{"formula": "the aqueous conversion of [Sn(C2H8N2)(H2O)2]²⁺ (distorted seesaw, singlet, ligand bound by 2 amine N) to [Sn(C2H9N2)(OH)(H2O)2]²⁺ (seesaw, singlet, ligand bound by 1 amine N, protonated at amine N)", "case": "balanced by liquid water; ligand, in any protonation state: ethylenediamine", "xc": "ωB97M-V/SMD//B3LYP-D4 with no outer waters", "remark": "not checked against measurements", "standard Gibbs energy difference (products − reactants) at 25 °C [kJ/mol]": 13.8}
{"formula": "interstitial O in amorphous InGaZnO4 of low density (4.75 g/cm³)", "case": "at a site where it rests at charge 0 as a peroxide ion, with O bonded to Zn at 1.96 Å, Ga at 2.13 Å, and O bonded to Zn at 2.02 Å, In at 2.16 Å, Fermi level at the conduction band minimum, against ½O2", "xc": "r2SCAN", "remark": "a learned potential made the glass; not checked against measurements, and a related check on crystals missed; one site in one model", "charged-state formation energy (q = 0) [eV]": 0.74, "charged-state formation energy (q = -2) [eV]": -0.89}
{"formula": "gaseous Si(nPr)F3", "case": "name: trifluoro(propyl)silane", "xc": "CCSD(T)//ωB97X-D3(BJ)", "remark": "not checked against measurements", "IP_vert [eV]": 11.88, "adiabatic ionization energy [eV]": 10.68}
{"formula": "silicon (Si)", "case": "substitutional nitrogen (NSi), off-centre N configuration, q = -1, n_def = 1 × 10^20 cm^-3, phonon–electron scattering omitted", "xc": "PBEsol (partly with r2SCAN force constants) + T-matrix and Boltzmann transport", "remark": "the same calculation in r2SCAN missed its lab check on dopants that give free carriers; from a small supercell, whose images affect the defect strongly; sensitive to a small gap between the defect's levels", "avg. phonon-defect relaxation rate 1/τ_def (f = 1 THz) [ns⁻¹]": 0.93, "avg. phonon-defect relaxation rate 1/τ_def (f = 1.5 THz) [ns⁻¹]": 7.2, "avg. phonon-defect relaxation rate 1/τ_def (f = 2 THz) [ns⁻¹]": 55, "avg. phonon-defect relaxation rate 1/τ_def (f = 3 THz) [ns⁻¹]": 150, "avg. phonon-defect relaxation rate 1/τ_def (f = 4 THz) [ns⁻¹]": 100, "avg. phonon-defect relaxation rate 1/τ_def (f = 6 THz) [ns⁻¹]": 130}
{"formula": "amorphous InGaO_x (In/Ga = 3/1)", "case": "O atom (bonded to 4 In; 2.94 Å from the defect) at an O vacancy (charge +2; the missing O was bonded to 4 In; nearest metals In at 2.4 Å, In at 2.5 Å, In at 2.6 Å, In at 3.1 Å and In at 3.2 Å)", "xc": "HSE06 on r2SCAN geometries", "remark": "such values missed their lab check; a learned potential made the glass; includes a lasting rearrangement of the glass", "C_Q (e²qQ/h) of ¹⁷O [MHz]": 2.48}
{"formula": "SiCl4 adsorbed on bare bixbyite Y2O3(111)", "case": "coverage 0.52 per nm², reacted: split into SiCl3 (on O) and Cl (on Y), 1 Si-Cl bond opened", "xc": "r2SCAN+rVV10", "remark": "not checked against measurements; other products may be lower", "reactive adsorption energy E_ads vs. gas-phase adsorbate (more negative = stronger binding) [eV]": -4.10}
{"formula": "Cd–Hg pair (neutral atoms, isolated)", "case": "lowest-lying state found, unrestricted orbitals", "xc": "scalar-relativistic r2SCAN", "number of excess majority-spin electrons at a distance of 1.5 Å": 2, "number of excess majority-spin electrons at a distance of 1.6 Å": 0.00, "number of excess majority-spin electrons at a distance of 1.8 Å": 0.00, "number of excess majority-spin electrons at a distance of 2 Å": 0.00, "number of excess majority-spin electrons at a distance of 2.2 Å": 0.00, "number of excess majority-spin electrons at a distance of 2.4 Å": 0.00}
{"formula": "Ru2 cluster adsorbed on clean IrO2(110)", "case": "most stable configuration found, no reaction with the surface", "xc": "r2SCAN+rVV10", "remark": "this method missed its lab check; the thin slab distorts", "energy per atom relative to the bulk metal [eV]": 1.60, "per-atom atomisation energy of the adsorbed cluster into gas-phase atoms, leaving the clean slab [eV]": 5.07}
{"formula": "amorphous In-Ga-Zn oxide (In:Ga:Zn = 1:1:4)", "case": "Zn atom (bonded to 4 O; 3.94 Å from the defect) at interstitial H (charge -1; as a hydroxyl; nearest metals Zn at 2.5 Å, Zn at 2.6 Å, In at 2.7 Å, In at 2.8 Å and Zn at 2.9 Å)", "xc": "r2SCAN", "remark": "such values missed their lab check; a learned potential made the glass; it may ionize in a larger cell; metals trap two of the electrons, and in HSE06 such forms are almost never as stable as charge +1", "electric quadrupole interaction constant C_Q(⁶⁷Zn) [MHz]": -24.3, "η_Q": 0.39}
{"formula": "gas-phase reaction CpH → Cp + H", "xc": "rev-vdW-DF2//PBE0-D3(BJ)", "molar enthalpy of reaction at 298 K [kJ/mol]": 341.6}
{"formula": "single hydrogen atom at an oxygen vacancy site in amorphous In-Ga-Zn oxide, cation ratio In:Ga:Zn = 5:1:3", "case": "mean across sites, E_F at CBM, reservoirs ½O2 and ½H2", "xc": "DD-PBE0", "remark": "a learned potential made the glass; not checked against measurements; some of its traps are shallow in r2SCAN, and may ionise in a larger cell", "charged-state formation energy (q = -1) [eV]": 4.60}
{"formula": "amorphous SiO2 with 4.1 OH groups/nm²", "case": "Ti atom (bonded to 4 F, and to 2 O of the surface) of intact adsorbed TiF4, adsorption density 0.69 nm⁻²", "xc": "PBEsol ΔSCF on r2SCAN+rVV10 geometries", "remark": "not checked against measurements; one small patch, and a learned potential made the glass; the surface is metastable, as it has a lower form; less sure, as electrons probably drifted into a level that the hole pulls down; less sure for a transition metal in a compound", "Ti 2p3/2 CLS relative to Ti coordinated to 4 F in an isolated TiF4 molecule [eV]": -1.94}